## the gas-phase dissociative electron attachment e⁻ + SiHEt2 → SiHEt + C2H5⁻
r²SCAN-D4//ωB97X-D3(BJ) results
remark: not checked against measurements
thermochemical threshold at 0 K: 3.05 eV

## amorphous Ga-Zn mixed oxide with a molar Ga-to-Zn ratio of 1:5, O atom (bonded to 4 Zn; 2.98 Å from the defect) at an O vacancy (charge +2; the missing O was bonded to 4 Zn; nearest metals Zn at 2.1 Å, Zn at 2.3 Å, Zn at 2.3 Å, Zn at 2.4 Å and Zn at 2.9 Å)
HSE06 on r²SCAN geometries results
remark: such values missed their lab check; a learned potential made the glass
¹⁷O NMR quadrupolar coupling parameter C_Q: -1.79 MHz

## Σ19 (32-50) twin boundary in WC-type TaN
DFT (r2SCAN) results
remark: not checked against measurements; a lower structure may exist
work of separation relative to the crystal's relaxed free surfaces: 4.49 J m-2

## Zr_Al substitutional defect at the 180° DW on (21-30) in wz-AlN, IDB* inversion domain boundary, kinks every 2½ unit cells, wall step by motion of these kinks, defect charge +1, 1 defect per 82 Å² of wall
r²SCAN+rVV10 results
remark: not checked against measurements
energy barrier for moving the defect-free domain wall over the same wall area: 1.025 eV

## amorphous 1:3:2 indium-gallium-zinc oxide, O vacancy (charge +1; the missing O was bonded to 1 In and 2 Ga; nearest metals In at 2.1 Å, Ga at 2.1 Å, Ga at 2.8 Å, Ga at 3.2 Å and Ga at 3.3 Å)
hybrid DFT (HSE06) results
remark: not checked against measurements; a learned potential made the glass; it may ionize in a larger cell
relative energy referenced to the average of the two adjacent charge states (if positive, not stable at any Fermi level): 0.18 eV

## Ge-H cleavage in Ge(GeH3)2F-H by F⁻ (Ge cluster model, aqueous), associative attack at 1 molar etchant, with 3 more water molecules included explicitly
LC-ωPBE-D3(BJ)/SMD//B3LYP-D4 results
remark: this method missed its lab check; a structure keeps a stray imaginary mode
G(product complex) − G(separated reactants) at 25 °C: 18.7 kJ mol⁻¹

## monoclinic HfO2 (P21/c), Zr-N pair (Zr_Hf–N_i), charge -1, at a 3-fold site of O, C1 symmetry, local vibrational mode: the only one, mainly a stretch of O-N
RPBE at r²SCAN's lattice results
remark: its lab check passed, but had no case like this
mode frequency (harmonic): 852 cm^-1

## cubic NiAl (Pm-3m), S at a vacancy trap on the Al sublattice
r²SCAN+rVV10 on rescaled r²SCAN geometries results
remark: not checked against measurements; the lone vacancy reconstructs, with one Ni atom moved from its own site to a site of Al
common logarithm of the vacancy content per matrix atom that puts half of the S in S–vacancy complexes at 100 °C: -53.1
common logarithm of the vacancy content per matrix atom that puts half of the S in S–vacancy complexes at 400 °C: -29.5
common logarithm of the vacancy content per matrix atom that puts half of the S in S–vacancy complexes at 800 °C: -18.6

## orthorhombic NiSi (Pnma), suspended (010)-oriented film, 1.84 nm in thickness,, 11 layers of atoms, upper face decorated with ordered oxygen adatoms (3.5 nm⁻²), J ∥ [100], T = 300 K
PBEsol on rescaled r²SCAN geometries results
remark: not checked against measurements
ballistic-limit G/W: 11.4 G₀/nm
ballistic conductance per unit area: 0.484 ×10¹⁵ S/m²
ballistic conductance per unit area relative to bulk: 0.739
relative conductivity σ/σ_bulk (constant-τ approximation, same τ for both): 0.539
ballistic conductance normalised by that of the bare film for the same transport direction: 0.787

## unsupported 16-cation-layer ZrO2 (110) slab cleaved from the monoclinic P21/c phase, zero adsorbate coverage
r²SCAN+rVV10 results
remark: this method missed its lab check
percent change in the distance between cation planes 1 and 2 with respect to the bulk (counting inward from each surface and averaging the two): -16.3 %
percent change in the distance between cation planes 2 and 3 with respect to the bulk (counting inward from each surface and averaging the two): 7.2 %
percent change in the distance between cation planes 3 and 4 with respect to the bulk (counting inward from each surface and averaging the two): -4.4 %
percent change in the distance between cation planes 4 and 5 with respect to the bulk (counting inward from each surface and averaging the two): 1.7 %
percent change in the distance between cation planes 5 and 6 with respect to the bulk (counting inward from each surface and averaging the two): -1.1 %
percent change in the distance between cation planes 6 and 7 with respect to the bulk (counting inward from each surface and averaging the two): 0.4 %

## gas-phase reaction TiCl3 → TiCl2 + Cl
a collision-limit estimate on CCSD(T)//PBE0-D3(BJ) results
remark: not checked against measurements
upper bound on log10(k∞/s⁻¹) at 200 °C: -31.4
upper bound on log10(k∞/s⁻¹) at 300 °C: -23.0
upper bound on log10(k∞/s⁻¹) at 400 °C: -17.1

## zircon-type HfSiO4, Si-site Sb (Sb_Si)
DFT (r2SCAN) results
shortest Sb–O bond length, q = +1: 1.83 Å
Sb dopant offset from the lattice site at q = +1: 0.01 Å
shortest Sb–O bond length, q = 0: 1.91 Å
Sb dopant offset from the lattice site at q = 0: 0.37 Å
shortest Sb–O bond length, q = -1: 1.98 Å
Sb dopant offset from the lattice site at q = -1: 0.53 Å

## SiICH2CHCH2 adsorbed on Si-terminated MnP-type RhSi(011) (axes b < a < c)
rev-vdW-DF2 results
d_min(C–Si), adsorbate C to surface Si: 1.96 Å
d_min(Si–Rh), adsorbate Si to surface Rh: 2.32 Å
d_min(I–Si), adsorbate I to surface Si: 2.83 Å
longest carbon-carbon bond length in the adsorbate: 1.57 Å
adsorbate C–Si bond length: 1.91 Å
adsorbate Si–I bond length: 2.66 Å

## hexagonal InP (P63mc), (0001) ESF
DFT (r2SCAN) results
remark: not checked against measurements
planar fault energy: -32.0 mJ/m²
unrelaxed fault energy: -31.4 mJ/m²

## CF3/W(110) adsorption system
r²SCAN+rVV10//rev-vdW-DF2 results
remark: the same calculation in rev-vdW-DF2 missed its lab check; some starts fell apart, so it may be short-lived
E_form (ref. HF(g), CH4(g), H2(g)): 1.80 eV

## Mo-doped Ru(10-10) (one substitutional dopant, site 4.6 Å below the surface)
BEEF-vdW on rescaled rev-vdW-DF2 geometries results
remark: the same calculation in rev-vdW-DF2 missed its lab check on pure metals
formation energy of substitutional Mo on the Ru site (referenced to the elemental solids): -0.26 eV

## 4H-SiC (P63mc), Zn on C's site, 4H polytype, hexagonal (h) C site, charge -1, 1 unpaired electron
HSE06 (partly with r²SCAN force constants) + T-matrix results
remark: not checked against measurements; the defect's scattering is probably a little low; a weak resonance can come from the cell's size; leaves out scattering by the defect's spin or reorientation; rough, as its electronic state depends on the k-points
resonant frequency of phonon–defect scattering: 2.7 THz

## the reaction SiH2OC(CH3)(CHC(CH3)(O))* → SiHOC(CH3)(CHC(CH3)(O))* + H* on Mo(111)
rev-vdW-DF2 results
remark: this method missed its lab check
activation energy (E_a) relative to the adsorbed reactant state: 0.22 eV

## amorphous InGaZnO4 with a low mass density of 5.53 g cm⁻³, Zn atom (with a share of the trapped electrons; neighbours O at 1.99, 2.02 and 2.15 Å; nearest metal Ga at 2.44 Å; 2.67 Å from the defect) at an O vacancy holding one H (charge -1; as H on metal; the missing O was bonded to 2 In and 1 Zn; nearest metals In at 2.0 Å, In at 2.1 Å, Zn at 2.7 Å, Zn at 3.5 Å and In at 3.6 Å)
HSE06 ΔSCF on r²SCAN geometries results
remark: not checked against measurements; a learned potential made the glass; it may ionize in a larger cell; metals trap two of the electrons, and in HSE06 such forms are almost never as stable as charge +1; without the cell's charged background, about 0.2 eV higher per unit of positive charge
zinc 2p core-level binding energy minus its mean value in the film without defects: -0.08 eV

## bare TiN(100) slab, reaction pyrrole → NC4H4* + H* (by N-H scission, with the H going to the surface's N), 1.16 nm² of surface per supercell
r²SCAN+rVV10 results
H–N separation at the saddle point for the bond that forms: 1.22 Å
d_TS(N–H) of the bond cleaved in the reaction: 1.37 Å
lower bound on the imaginary frequency along the reaction coordinate at the transition state: 892 cm^-1

## the reactant complex of the gas-phase ligand exchange SiH(N(CH3)2)3 + AlH3 → SiH2(N(CH3)2)2 + AlH2(N(CH3)2), singlet
PBE0-D3(BJ)//ωB97X-D3(BJ) results
remark: not checked against measurements
H(298 K) − ΣH(free reactants, 298 K): -112.2 kJ mol⁻¹

## SiClOC(CH3)(CHC(CH3)(O)) adsorbate on the Si-terminated IrSi(011) slab (bulk lattice constants b < a < c)
optB88-vdW//rev-vdW-DF2 results
remark: the same calculation in rev-vdW-DF2 missed its lab check
formation energy relative to CH4(g), H2O(g), SiH4(g), HCl(g) and H2(g): 0.69 eV

## Aurivillius-phase SrBi2Ta2O9 (Cmc21), Bi-site K (K_Bi)
r²SCAN with HSE06 band edges results
remark: the carriers may be the host's own; a charge may not be stable; the host's gap is unsure; the carriers probably lie mostly on the host's atoms
(+3/+2) defect level above the top of the valence band: 0.69 eV
(+3/+2) defect level below the bottom of the conduction band: 3.07 eV

## Cu(100) with 25% of its top-layer atoms replaced by Pt
r²SCAN+rVV10 results
remark: the added element's arrangement is assumed
d-band center ε_d (top-layer Cu, vs. E_F): -2.41 eV
d-band center ε_d (top-layer Pt, vs. E_F): -2.50 eV

## Sr_i in a-SiN:H ([H] = 20 at.%), midgap Fermi level
DFT (r2SCAN) results
remark: not checked against measurements; the glass is a bond-switching model; no lower charge was tried; the guest binds to a flaw of the glass in some cells
ground-state charge state: 0.00 e

## O3 on amorphous Si2N2O with 1.7 NH2/nm², 3.4 OH/nm² and 3.4 NH/nm², coverage 0.85 per nm², reacted: split into O2 (on Si) and NOH2 (with NH2 from the surface, unbound), 1 O-O bond opened
rev-vdW-DF2//r²SCAN+rVV10 results
remark: not checked against measurements; one small patch, and a learned potential made the glass; the surface is metastable, as it has a lower form; other products may be lower
reaction energy for chemisorption from the gas, with reaction at the surface (negative = exothermic): -1.68 eV

## amorphous Al2Y (a-Al2Y), from a melt-quench simulation
LDA on PBEsol geometries results
remark: a learned potential made the glass
density of states at the Fermi level: 0.59 states/(eV atom)
energy above the Fd-3m crystal: 0.242 eV/atom

## isolated neutral Ar–Tc diatomic system, lowest-energy state found, with respect to the isolated atoms
scalar-relativistic r²SCAN results
remark: not checked against measurements
interatomic potential at 0.25 Å: 8300.1 eV
interatomic potential at 0.3 Å: 5492.0 eV
interatomic potential at 0.35 Å: 3823.6 eV
interatomic potential at 0.4 Å: 2659.5 eV
interatomic potential at 0.45 Å: 1900.9 eV
interatomic potential at 0.5 Å: 1400.9 eV

## In-doped wurtzite Al0.83Sc0.17N with In on 12.5% of cation sites, 0 GPa, Al34Sc8In6N48 quasirandom supercell, single configuration, one polar domain
r²SCAN+rVV10 results
remark: not checked against measurements
piezoelectric coefficient e33: 1.79 C/m²
piezoelectric coefficient e31: -0.66 C/m²
piezoelectric coefficient e15: -0.33 C/m²
effective thin-film piezoelectric coefficient e31,f: -1.44 C/m²

## splitting of a free CF2Br2 molecule into neutral CFBr2 and F fragments
ωB97M-V//ωB97X-D3(BJ) results
remark: not checked against measurements
bond cleavage energy at 0 K: 4.90 eV

## surface reaction CH2NC(a) → CH2(a) + CN(a) over Ni-terminated Ni2Si(100) (δ phase, axes b < a < c)
optB88-vdW//rev-vdW-DF2 results
remark: not checked against measurements
ΔE of reaction with adsorbates at infinite separation: -0.30 eV

## initially bare Si0.5Ge0.5(100), with buckled dimers (p(2×2)), after adsorbing 3.3 HF per nm², periodic surface cell, 1.23 nm² in area
HSE06//r²SCAN+rVV10 results
remark: one random arrangement of the alloy; r2SCAN+rVV10 missed its lab check on level shifts
ΔV_vac relative to the unmodified surface, referenced to the bulk-like potential in the slab interior: 0.49 eV